| crystal | space group | system | measured | method | result |
|---|---|---|---|---|---|
| Ba(ClO3)2·H2O | C2/c | small hole polaron | - | r²SCAN | trapping energy 1.16 eV; level above valence band 2.74 eV; distortion energy 1.58 eV |
| In0.5Al0.5N | P6_3mc | disordered solid solution | In0.5Al0.5N (alloy, wurtzite, P63mc): optical gap 2.56 eV (film, sputtered on sapphire, degenerate n-type 10^20-10^21 cm-3, Burstein-Moss shifted) | HSE | calculated band gap 2.46 eV |
| SrPtIn | Pnma | (100) surface, ending in Sr over In | - | r²SCAN | work function 2.45 eV |
| Al2Mo3O12 | Pbcn | Mn on Mo's site, site 8d at 0.15 0.1 0.38, in the growth that favours it most | - | r²SCAN with HSE06 band edges | formation energy with Fermi level at valence band top (charge 0) 2.80 eV; formation energy with Fermi level at valence band top (charge -1) 5.80 eV; formation energy with Fermi level at valence band top (charge -2) 11.04 eV |
| Mo2Sb2O11 | R-3m | - | - | r²SCAN+rVV10 | layer thickness between outermost nuclei 8.98 Å; layer strain when freed 0.4 %; layer spacing in the crystal 8.27 Å; shortest contact between layers 3.17 Å |
| B2 TmTl | - | (1 0 0) surface plane, top layer Tl, then Tm and, on the other side, top layer Tm, then Tl | - | r²SCAN | mean surface energy 1.15 J/m²; mean tensile surface stress averaged over directions 0.6 N/m |
| BeSiP2 | I-42d | O on P's site | - | r²SCAN with HSE06 band edges | zero phonon line (hole capture at charge 0) 1.43 eV; relaxation energy (hole capture at charge 0) 1.04 eV; mean phonon energy (hole capture at charge 0) 26 meV; lower bound on the Huang Rhys factor (hole capture at charge 0) 40.6; classical barrier to nonradiative capture (hole capture at charge 0) 0.04 eV |
| cubic SrVO3 | - | - | - | r²SCAN+U | calculated whole band gap of the insulating spin 2.51 eV |